## orthorhombic Sn₅Pr₃ (Cmcm)
anisotropic Eliashberg theory in r²SCAN results
superconducting temperature by anisotropic Eliashberg theory in r2SCAN: 5.6 K

## tetragonal Al₃Ti₂ (P4/m)
r2SCAN results
root-mean-square Fermi velocity: 3.32 10⁵ m/s
plasma frequency along a: 3.42 eV
plasma frequency along b: 3.42 eV
plasma frequency along c: 3.06 eV

## trigonal In₂Mg₂TeS₄ (P3̄m1)
HSE06+D3 results
volume: 23.2 Å³ per atom

## rhombohedral Ga₂Zr₅C₃ (R3̄m)
r2SCAN results
bulk modulus: 147 GPa

## orthorhombic Ge₂S₃ (Pnma)
PBEsol, with HSE06's band energies results
acoustic phonons' share of the holes' resistance, to the nearest 5%: 15 %
momentum relaxation time of holes: 16 fs
hole mobility from full matrix elements, along the best axis: 65 cm²/(V s)
size of the Seebeck coefficient with 10¹⁸ holes per cm³, by that model: 460 μV/K
holes' density-of-states mass on HSE06's bands: 1.21 mₑ
weighted hole mobility, the mobility times the density-of-states mass to the power 3/2: 53 cm²/(V s)

## Cd2ZnS3 (Cc)
Boltzmann equation in r²SCAN+rVV10 results
share of the lattice thermal conductivity that is tunnelling between modes at 300 K by the Boltzmann equation in r2SCAN: 1.49 %
ratio of the best direction's lattice thermal conductivity to the worst's at 300 K by the Boltzmann equation in r2SCAN: 1.15
lattice thermal conductivity in its worst direction at 300 K by the Boltzmann equation in r2SCAN: 6.68 W/(m K)
mean width of the phonons, as a share of their frequency, at 300 K by the Boltzmann equation in r2SCAN: 0.94 %
mean lattice thermal conductivity at 300 K by the Boltzmann equation in r2SCAN: 7.20 W/(m K)

## rhombohedral AlGeTe (R3̄m)
HSE06 results
complexity factor of the electrons in HSE06: 1.4
electron mass in HSE06, in the lightest direction: 0.08 mₑ
electron mass in HSE06, in the heaviest direction: 0.52 mₑ
least vertical distance from the electrons' band to the next, near its edge, in HSE06: 0.46 eV
assured complexity factor of the electrons in HSE06: 1.4
assured density-of-states mass of the electrons in HSE06: 0.13 mₑ

## tetragonal IrLa₅Se₄ (I4/m)
Meep, on r²SCAN results
wire-grid extinction ratio at 365 nm: 15.0 dB
wire-grid transmittance at 365 nm: 73 %

## spinel MgY₂Te₄
HSE06 with spin-orbit coupling results
calculated band gap: 0.99 eV

## tetragonal Ta₅Ba₂O₉ (P4/mmm)
r2SCAN results
spin polarisation of the current, negative for the minority spin: 0.00 %
lowest plasma frequency of any direction: 0.99 eV
highest plasma frequency of any direction: 3.83 eV
resistivity times mean free path: 31.3 10⁻¹⁶ Ω m²
resistivity times mean free path, along the best axis: 21.6 10⁻¹⁶ Ω m²
resistivity times mean free path, along the worst axis: 279.4 10⁻¹⁶ Ω m²

## YBiCr2O8 (F222)
r²SCAN+U results
density: 5.37 g/cm³
energy above competing phases: 48 meV/atom

## B2 AlPd (Pm3̄m)
time-dependent r²SCAN results
main peak of electron energy loss by TDDFT: 20.8 eV